Calculated properties

According to harmonic transition-state theory on RPBE//rev-vdW-DF2, the reaction cyclo[C(CHCH)CHCHCHCHCH]* + O* → cyclo[C(CHC)CHCHCHCHCH]* + OH* on Ru(10-15) has a log10 of the site-normalized forward rate constant in s⁻¹ at unit coverages, 200 °C of -0.5, a log10 of the site-normalized forward rate constant in s⁻¹ at unit coverages, 300 °C of 1.9, a log10 of the site-normalized forward rate constant in s⁻¹ at unit coverages, 400 °C of 3.6 and a log10 of the site-normalized backward rate constant in s⁻¹ at unit coverages, 300 °C of 0.8.

According to harmonic transition-state theory on RPBE//rev-vdW-DF2, the reaction Ir(cod)* + O* → Ir* + cyclo[CH(O)CH2CH2CHCHCH2CH2CH]* on Ir(211) (cod: 1,5-cyclooctadiene) (remark: a much lower path may exist; only an estimate, as no saddle converged; further bonds break past the saddle) has a log10 of the site-normalized forward rate constant in s⁻¹ at unit coverages, 200 °C of -22.6, a log10 of the site-normalized forward rate constant in s⁻¹ at unit coverages, 300 °C of -16.4, a log10 of the site-normalized forward rate constant in s⁻¹ at unit coverages, 400 °C of -12.0 and a log10 of the site-normalized backward rate constant in s⁻¹ at unit coverages, 300 °C of -3.6.